Computed values

Compound	Case	Method	Remark	Result
a 6-atom Rh cluster on bare β-Mo2N(001)	lowest form found, unreacted with the surface	r2SCAN+rVV10	this method missed its lab check; the program warned about an electronic state; the slab's magnetism may be an artefact; the flat form isn't level	E_b = [n E_adatom/slab − E_cluster/slab − (n − 1) E_slab]/n 0.03 eV; detachment energy of one atom to an isolated adatom -0.27 eV; energy per atom above the bulk-metal reference 0.62 eV; energy released per atom on forming the adsorbed cluster from free gas-phase atoms (positive if exothermic) 5.17 eV
cluster of 6 Ag atoms on the clean (100) surface of distorted cubic TaN	lowest form found, unreacted with the surface	r2SCAN+rVV10	this method missed its lab check; the slab's magnetism may be an artefact; a soft, vacancy-free slab, unlike the real crystal	E_b = [n E_adatom/slab − E_cluster/slab − (n − 1) E_slab]/n 0.51 eV; energy per atom above the bulk-metal reference 0.64 eV; energy released per atom on forming the adsorbed cluster from free gas-phase atoms (positive if exothermic) 2.53 eV; dissociation energy into adsorbed 4-atom and 2-atom clusters 1.15 eV; dissociation energy into adsorbed 3-atom and 3-atom clusters 1.44 eV
3-atom Ru cluster on Ru(0001), with a full layer of H in fcc hollows	lowest form found, including any reaction with the surface	PBEsol	the same calculation in r2SCAN+rVV10 missed its lab check; it reacts with the surface, and a lower structure may well be missing	E_b = [n E_adatom/slab − E_cluster/slab − (n − 1) E_slab]/n 1.30 eV; energy per atom above the bulk-metal reference 1.63 eV; energy released per atom on forming the adsorbed cluster from free gas-phase atoms (positive if exothermic) 6.14 eV
a 3-atom Rh cluster on bare TiN(100)	lowest form found, unreacted with the surface	RPBE	the same calculation in r2SCAN+rVV10 missed its lab check	E_b = [n E_adatom/slab − E_cluster/slab − (n − 1) E_slab]/n 0.39 eV; detachment energy of one atom to an isolated adatom 0.66 eV; energy per atom above the bulk-metal reference 1.38 eV; energy released per atom on forming the adsorbed cluster from free gas-phase atoms (positive if exothermic) 3.61 eV
5-atom Cu cluster on the Mo(110) surface	lowest form found, unreacted with the surface	RPBE	the same calculation in r2SCAN+rVV10 missed its lab check	E_b = [n E_adatom/slab − E_cluster/slab − (n − 1) E_slab]/n 0.18 eV; detachment energy of one atom to an isolated adatom 0.27 eV; energy per atom above the bulk-metal reference -0.09 eV; energy released per atom on forming the adsorbed cluster from free gas-phase atoms (positive if exothermic) 3.13 eV; dissociation energy into adsorbed 3-atom and 2-atom clusters 0.38 eV
a 2-atom Al cluster on bare GaN(10-10)	lowest form found, unreacted with the surface	HSE06+D3(BJ)//r2SCAN+rVV10	the same calculation in r2SCAN+rVV10 missed its lab check	E_b = [n E_adatom/slab − E_cluster/slab − (n − 1) E_slab]/n 0.33 eV; detachment energy of one atom to an isolated adatom 0.66 eV; energy released per atom on forming the adsorbed cluster from free gas-phase atoms (positive if exothermic) 3.37 eV
a 6-atom Ag cluster on monolayer WSe2	lowest form found, unreacted with the surface	PBEsol	the same calculation in r2SCAN+rVV10 missed its lab check	E_b = [n E_adatom/slab − E_cluster/slab − (n − 1) E_slab]/n 1.21 eV; energy per atom above the bulk-metal reference 1.19 eV; energy released per atom on forming the adsorbed cluster from free gas-phase atoms (positive if exothermic) 1.90 eV; dissociation energy into adsorbed 4-atom and 2-atom clusters 2.24 eV; dissociation energy into adsorbed 3-atom and 3-atom clusters 2.60 eV
5-atom Pt cluster on the Co(0001) surface	lowest form found, unreacted with the surface	r2SCAN+rVV10	this method missed its lab check; a larger cell may hold a lower, longer shape	E_b = [n E_adatom/slab − E_cluster/slab − (n − 1) E_slab]/n 0.44 eV; detachment energy of one atom to an isolated adatom 0.70 eV; energy per atom above the bulk-metal reference 0.30 eV; energy released per atom on forming the adsorbed cluster from free gas-phase atoms (positive if exothermic) 5.81 eV; dissociation energy into adsorbed 3-atom and 2-atom clusters 0.78 eV
Cu_2 supported on non-terminated Si(100) with a p(2×2) buckled-dimer structure	lowest form found, unreacted with the surface	rev-vdW-DF2	the same calculation in r2SCAN+rVV10 missed its lab check; may include a change of the surface itself	E_b = [n E_adatom/slab − E_cluster/slab − (n − 1) E_slab]/n 0.13 eV; detachment energy of one atom to an isolated adatom 0.25 eV; energy per atom above the bulk-metal reference 0.60 eV; energy released per atom on forming the adsorbed cluster from free gas-phase atoms (positive if exothermic) 3.00 eV
supported Rh_4 cluster on bare RuO2(110)	lowest form found, unreacted with the surface	RPBE	the same calculation in r2SCAN+rVV10 missed its lab check; the slab's magnetism may be an artefact; its magnetic state differs between methods	E_b = [n E_adatom/slab − E_cluster/slab − (n − 1) E_slab]/n 1.05 eV; detachment energy of one atom to an isolated adatom 1.80 eV; energy per atom above the bulk-metal reference 1.42 eV; energy released per atom on forming the adsorbed cluster from free gas-phase atoms (positive if exothermic) 3.57 eV; dissociation energy into adsorbed 2-atom and 2-atom clusters 2.36 eV
supported Ti_3 cluster on bare ZrN(100)	lowest form found, unreacted with the surface	r2SCAN+rVV10	this method missed its lab check	E_b = [n E_adatom/slab − E_cluster/slab − (n − 1) E_slab]/n 0.67 eV; detachment energy of one atom to an isolated adatom 1.00 eV; energy per atom above the bulk-metal reference 1.05 eV; energy released per atom on forming the adsorbed cluster from free gas-phase atoms (positive if exothermic) 3.83 eV
a 2-atom Pd cluster on bare α-Al2O3(0001)	lowest form found, unreacted with the surface	r2SCAN+rVV10	this method missed its lab check; the flat form isn't level	E_b = [n E_adatom/slab − E_cluster/slab − (n − 1) E_slab]/n 0.35 eV; detachment energy of one atom to an isolated adatom 0.70 eV; energy released per atom on forming the adsorbed cluster from free gas-phase atoms (positive if exothermic) 2.19 eV
6-atom Ir cluster on clean beta-phase Si3N4(0001)	lowest form found, unreacted with the surface	r2SCAN+rVV10	this method missed its lab check; the surface is metastable, as it has a lower form	E_b = [n E_adatom/slab − E_cluster/slab − (n − 1) E_slab]/n 0.26 eV; detachment energy of one atom to an isolated adatom 0.71 eV; energy per atom above the bulk-metal reference 1.31 eV; energy released per atom on forming the adsorbed cluster from free gas-phase atoms (positive if exothermic) 6.27 eV; dissociation energy into adsorbed 4-atom and 2-atom clusters -0.24 eV; dissociation energy into adsorbed 3-atom and 3-atom clusters -1.27 eV
a 4-atom Pd cluster on bare WC(0001), ending in W	lowest form found, unreacted with the surface	RPBE	the same calculation in r2SCAN+rVV10 missed its lab check; a larger cell may hold a lower, longer shape	E_b = [n E_adatom/slab − E_cluster/slab − (n − 1) E_slab]/n 0.02 eV; detachment energy of one atom to an isolated adatom 0.05 eV; energy released per atom on forming the adsorbed cluster from free gas-phase atoms (positive if exothermic) 3.81 eV; dissociation energy into adsorbed 2-atom and 2-atom clusters 0.09 eV
W2 cluster adsorbed on monolayer MoS2	lowest form found, unreacted with the surface	r2SCAN+rVV10	this method missed its lab check; rests on an intact structure that is metastable against reacting with the surface	E_b = [n E_adatom/slab − E_cluster/slab − (n − 1) E_slab]/n 1.37 eV; detachment energy of one atom to an isolated adatom 2.75 eV; energy per atom above the bulk-metal reference 5.06 eV; energy released per atom on forming the adsorbed cluster from free gas-phase atoms (positive if exothermic) 3.29 eV
a 2-atom Ru cluster on Ge(100)-(2×1), with one H on each dimer atom	lowest form found, including any reaction with the surface	r2SCAN+rVV10	this method missed its lab check; may include a change of the surface itself; it reacts with the surface, and a lower structure may well be missing	E_b = [n E_adatom/slab − E_cluster/slab − (n − 1) E_slab]/n 0.39 eV; energy per atom above the bulk-metal reference 2.17 eV; energy released per atom on forming the adsorbed cluster from free gas-phase atoms (positive if exothermic) 4.50 eV